Simulation summary

PET-MAD-S 1.6 (machine-learned potential) gives cubic Fr2BaSrF6 (space group Fm-3m) (-2% biaxial strain in the (111) plane) (remark: without LO-TO splitting) a highest Γ-point phonon frequency of 420 cm⁻¹. DFT-HSE06 predicts that monoclinic Sc2AlN3 (space group C2/m) (+1.5% shear strain between [010] and [100]) (remark: without LO-TO splitting) has a highest Γ-point phonon frequency of 779 cm⁻¹. DFT-PBEsol predicts that L12 Au3Cu (+2% biaxial strain in the (110) plane) (remark: without LO-TO splitting) has a highest Γ-point phonon frequency of 170 cm⁻¹. DFT-r2SCAN predicts that ScInN2 (space group P3m1) (at 12 GPa) (remark: without LO-TO splitting) has a highest Γ-point phonon frequency of 600 cm⁻¹. DFT-PBEsol predicts that orthorhombic Sn2Pb3Si3 (space group Cmm2) (+1% biaxial strain in the (001) plane, other dimensions held) (remark: without LO-TO splitting) has a highest Γ-point phonon frequency of 357 cm⁻¹. DFT-PBEsol gives rhombohedral YTl2InCl6 (space group R3) (remark: without LO-TO splitting) a highest Γ-point phonon frequency of 257 cm⁻¹. rVV10 gives monoclinic Hf3S4Te2 (space group C2/m) (+1% biaxial strain in the (100) plane) (remark: without LO-TO splitting) a highest Γ-point phonon frequency of 309 cm⁻¹. DFT-r2SCAN predicts that tetragonal Ag4O3 (space group I41/amd) (on the lattice of Cu4O3) (remark: without LO-TO splitting) has a highest Γ-point phonon frequency of 900 cm⁻¹.